AlGa4BN6 (R3) | PET-OMat-S+D3(BJ) (machine-learned potential) | bulk modulus B0: 199 GPa
MgHg5SeTe5 (P3m1) | PET-OMat-S (machine-learned potential) | bulk modulus B0: 33 GPa
MgScIr4 (F-43m) | DFT (LDA) | bulk modulus B0: 249 GPa
MgCu5S3Te3 (P3m1) | MACE-MPA-0 (machine-learned potential) | bulk modulus B0: 52 GPa
Ga4BP5 (I-4m2) | MACE-MPA-0 (machine-learned potential) | bulk modulus B0: 86 GPa
CoFe9Mn2 (P-6m2) | PET-OMat-S (machine-learned potential) | bulk modulus B0: 171 GPa
Ba3GeO (Pm-3m), at the lattice parameters of Ba3SnO | MACE-MPA-0 (machine-learned potential) | bulk modulus B0: 29 GPa
RbCN (Pmmn) | DFT (LDA) | bulk modulus B0: 20 GPa
ordered W0.625Mo0.375 (P4/mmm) | SevenNet-l3i5 (machine-learned potential) | bulk modulus B0: 303 GPa
NbAlCa2O6 (Fm-3m) | vdW-DF2 | bulk modulus B0: 166 GPa
V3MnGa2C2 (P-6m2) | PET-OMat-S (machine-learned potential) | bulk modulus B0: 159 GPa
SnGaNi12Fe2 (I4/mmm) | PET-OMat-S (machine-learned potential) | bulk modulus B0: 178 GPa